DFT results

According to DFT-r2SCAN, Ag$_2$Mg$_3$Ni [No. 123] has a plasma frequency of 6.35 eV, an RMS Fermi velocity of 8.03 ×10⁵ m/s, a ρλ of 11.3 ×10⁻¹⁶ Ω m², a ħω_p,min of 5.74 eV, a highest plasma frequency ω$_p$ in any direction of 6.64 eV and a ρλ along the most favorable axis of 10.2 ×10⁻¹⁶ Ω m².